GGA-PBEsol run on tetragonal VAg₈ (I4/mmm, No. 139) finished: DOS near EF (about ±0.2 eV) = 0.688 states/eV per atom, spin polarization near the Fermi level = 47.42 %, largest local magnetic moment (spin contribution) = 2.537 μ_B
rVV10 run on monoclinic C₄O₂Se₄ (P2₁/c, No. 14) finished: formation enthalpy = 0.00 eV per atom
N12-SX run on trigonal K₂NiCoH₆ (P-3m1, No. 164) finished: largest local magnetic moment (spin contribution) = 0.955 μ_B
r²SCAN run on tetragonal MnGaAl₂ (I4/mmm, No. 139) finished: calculated band-gap energy = 0.00 eV
LDA run on cubic Cu₃BiTe₄ (P-43m, No. 215) finished: V/N = 27.2 Å^3/atom
GFN1-xTB (tight binding) run on CdPb4Te2Se3 (Cm) (remark: without LO-TO splitting) finished: highest optical phonon frequency at Γ = 168 cm^-1
r²SCAN run on rhombohedral Nb₃Sb₂ (R-3m, No. 166) finished: V/N = 21.4 Å^3/atom
GGA-PBEsol run on monoclinic Mg₂NbN₃ (C2/c, No. 15), on the lattice of Mg2SbN3 finished: Hill shear modulus = 66.20 GPa, E_VRH = 168.8 GPa, Hill-averaged Poisson ratio = 0.275, longitudinal acoustic velocity (polycrystalline average) = 7.308 km/s, transverse sound velocity vt of the polycrystalline aggregate = 4.071 km/s